First-principles data

hexagonal lanthana, zirconium–aluminum complex (Zr_{La}–Al_{La}), charge +1, C1 but nearly Cs symmetry, local vibrational mode: the highest of 4 found about its light atoms / r²SCAN / share of the mode's kinetic energy (on an O 1.80 Å from the defect's Al): 0.38 / share of the mode's kinetic energy (on the defect's Al): 0.30 / share of the mode's kinetic energy (on an O 1.77 Å from the defect's Al): 0.11 / share of the mode's kinetic energy (on an O 1.81 Å from the defect's Al, the higher in share of 2 such): 0.07 / share of the mode's kinetic energy (on an O 1.81 Å from the defect's Al, the lower in share of 2 such): 0.06 / angle of the motion from the c axis (for the defect's Al): 40 degrees